First-principles data

Task: estimate the DFT (r2SCAN) result for S at the Σ7 (321)[-111] symmetric tilt grain boundary in bcc Mo (one solute atom per 0.93 nm²) (remark: not checked against measurements).
Answer: ΔE_seg,FS from substitutional bulk Mo, minimum-energy site on either fracture surface, negative if bound -4.55 eV